Simulation summary

r²SCAN gives Zr2GaN (R-3m) an incompressibility of 152 GPa.

r2SCAN+rVV10 gives TaNi2Te2 (Pnma) an incompressibility of 54 GPa.

r2SCAN+rVV10 predicts that indium(I) sulfide (P31m) has an incompressibility of 30 GPa.

r2SCAN+rVV10 predicts that Cs3CdCl5 (I4/mcm) has an incompressibility of 16 GPa.